Computed values

Al(acac) adsorbed on Mo(321), acac: acetylacetonate by rev-vdW-DF2 -> shortest Al–Mo bond length between adsorbate and surface 2.62 Å, shortest C–Mo bond length between adsorbate and surface 2.33 Å, shortest O–Mo bond length between adsorbate and surface 2.15 Å, longest intra-adsorbate C-C bond length 1.51 Å, maximum Al–O bond distance in the adsorbate 1.88 Å, maximum C–O bond distance in the adsorbate 1.43 Å